DFT results

Crystal; Symmetry; Case; Theory; Remark; Result
Pb2FeNbO6; Fm-3m; -; DFT (LDA); doubtful: it includes the strain energy of another functional's geometry; energy of formation -2.05 eV per atom
rock-salt niobium carbide; -; Al incorporated on the Nb sublattice, substituted fraction x = 1/27; DFT-HSE06; -; density of states within about 0.4 eV of the Fermi level 0.285 states/eV per atom